Computed values

At the Boltzmann equation in r2SCAN+U level, Mg₂MnF₆ (P4₂/mnm) (temperature: 300) (remark: without scattering by spins) shows a directionally averaged κL at 300 K (BTE, r2SCAN+U) of 8.96 W/m·K, a smallest principal value of the r2SCAN+U lattice thermal conductivity tensor at 300 K of 8.41 W/m·K and a ratio of the largest to the smallest principal lattice thermal conductivity at 300 K in r2SCAN with a Hubbard U correction of 1.2.